formula  space group  theory  shear modulus [GPa]  Young's modulus [GPa]
Au2Er  I4/mmm  r²SCAN  45  119
Mn31WN32  I4/mmm  r²SCAN  120  300
In3CuCa  Pnma  r2SCAN+rVV10  34  86
Mg2BaLi2Ge2  R-3m  r2SCAN+rVV10  34  80
Pd9Si2  Pnma  PBEsol  46  127
Ni3ScAs2  C2/m  LDA  64  171
Nb5Se4  I4/m  r2SCAN+rVV10  56  146
GaSi64  P-43m  r²SCAN  55  139
Ti3ON  C2/m  r²SCAN  96  249
ThB2C  R-3m  PBEsol  131  319
Nb4NiSe8  P63/mmc  r²SCAN  49  118
m = 4 monophosphate tungsten bronze W2O8P  -  r²SCAN  81  194
Sn2Ir2Sc  Pmmn  r2SCAN+rVV10  68  179
In2Nb3TaC2  P3m1  r2SCAN+rVV10  109  272
ScCs3Se3  P21/c  r²SCAN  6  15
Ti12Zr4HfBa15O48  P1  r²SCAN  81  201
InAg3F6  P21/c  r²SCAN  9  26
Y8Ge3Te4Se  R-3m  r2SCAN+rVV10  45  112
Ga2Mn3Si3O12 garnet  -  r2SCAN+U  79  206
G-phase Al16Ni7Zr6  -  r²SCAN  101  245
DyLa3C8  P4/mmm  r²SCAN  31  85
Ga3Co2La3  Cmcm  r²SCAN  27  69
Hf2Te  P63/mmc  r²SCAN  66  165
La3Pd2Al9  Imm2  r²SCAN  48  119